{"compound": "Li4NCl", "space_group": "R-3m", "system": "+1.5% biaxial strain in the (10-10) plane", "method": "PBEsol", "static permittivity": 10}